## Pr2Co3Si5 (Ibam)
DFT (PBE) results
remark: 4f moments left out
maximum local magnetic moment: 0.46 μB
saturation magnetisation μ_0M_s: 0.04 T
abs((N_↑ − N_↓)/(N_↑ + N_↓)) at EF: 1 %
magnetic energy difference ΔE = E_other − EFM (lowest-energy other order): 2 meV per magnetic atom

## monoclinic Rb₂Mo₄O₁₃ (No. 12)
r2SCAN meta-GGA results
computed energy gap: 1.84 eV

## cubic Nb₄Fe₇Ge₆ (No. 229)
DFT (PBEsol) results
formation energy: -0.33 eV per atom

## tetragonal CsNiFeF₆ (No. 115)
r2SCAN+U results
atomic volume: 15.6 Å³ per atom

## TiBeC (P4/nmm)
DFT (PBE) results
ρ: 4.40 g/cm³
energy above the convex hull of competing phases: 196 meV/atom
cohesive energy: 6.01 eV per atom
electronic DOS g(EF): 0.24 per eV per atom

## rhombohedral Ca₃ScSb₃ (No. 161)
r2SCAN+rVV10 results
net spin moment: 0.00 μ_B/atom

## tetragonal Th₂N₂Te (No. 139)
HSE06 hybrid DFT results
computed Eg (direct): 2.34 eV

## orthorhombic LiCuSi (No. 63)
r2SCAN meta-GGA results
ρ: 4.13 g/cm³
cohesive energy: 3.58 eV per atom
electronic DOS g(EF): 0.227 per eV per atom

## hexagonal La₅NiPb₃ (No. 193)
r2SCAN meta-GGA results
ρ: 7.88 g/cm³
energy above the convex hull of competing phases: 42 meV/atom
cohesive energy: 4.32 eV per atom
electronic DOS g(EF): 0.78 per eV per atom

## HfMn6Ga6 (Amm2)
r2SCAN meta-GGA results
net spin moment: 0.00 μ_B/atom

## rhombohedral LiCd₁₃Ti₆Cl₃₈ (No. 148)
r2SCAN meta-GGA results
remark: the magnetic order is undecided
maximum local magnetic moment: 1.57 μB
saturation magnetisation μ_0M_s: 0.10 T
abs((N_↑ − N_↓)/(N_↑ + N_↓)) at EF: 91 %

## LiO3 (Cmc21)
r2SCAN meta-GGA results
ρ: 2.09 g/cm³
energy above the convex hull of competing phases: 123 meV/atom
cohesive energy: 3.18 eV per atom

## monoclinic RbSr₂InBr₆ (No. 11)
HSE06 hybrid DFT results
computed Eg (direct): 4.49 eV

## CuGaSnS4 (I-4)
HSE06 hybrid DFT results
computed Eg (direct): 2.09 eV

## rhombohedral Bi₂CoMnO₆ (No. 146)
r2SCAN meta-GGA results
maximum local magnetic moment: 2.58 μB
saturation magnetisation μ_0M_s: 0.00 T
magnetic energy difference ΔE = E_other − EFM (lowest-energy other order): -7 meV per magnetic atom

## trigonal RbAu₃Se₂ (No. 164)
HSEsol results
formation energy: -0.46 eV per atom

## orthorhombic VO₂ (No. 60)
r2SCAN meta-GGA results
formation energy: -2.63 eV per atom
experiment: VO2 (P21/c): formation enthalpy -172 kcal/mol (298 K)

## orthorhombic LaTiF₇ (No. 59)
r2SCAN+rVV10 results
ρ: 4.69 g/cm³
energy above the convex hull of competing phases: 29 meV/atom
cohesive energy: 5.74 eV per atom

## orthorhombic LaAgAu (No. 62), no spin
r2SCAN meta-GGA results
formation energy: -0.64 eV per atom

## Cu3HfTe3I (R3m)
r2SCAN+rVV10 results
atomic volume: 27.0 Å³ per atom

## geikielite (MgTiO₃)
HSE06 hybrid DFT results
computed energy gap: 5.31 eV
experiment: band gap 3.7 eV (geikielite)

## NaIO3 (R3m)
r2SCAN+rVV10 results
ρ: 3.82 g/cm³
energy above the convex hull of competing phases: 113 meV/atom
cohesive energy: 3.12 eV per atom
experiment: NaIO3 (Pnma): density 4.28 g/cm³

## orthorhombic Cs₂HBr (No. 51)
G0W0 from r2SCAN results
computed minimum direct gap minus fundamental gap from G0W0, excluding exciton binding: 0.03 eV

## orthorhombic RbTiBr₃ (No. 63)
r2SCAN+rVV10 results
ρ: 4.15 g/cm³
energy above the convex hull of competing phases: -42 meV/atom
cohesive energy: 3.69 eV per atom